DFT results

1. monoclinic Au4 Cu3 Pd1 Sn4 (space group C2/m, #12), under 6 GPa pressure: DFT (PBEsol) computed Eg 0.00 eV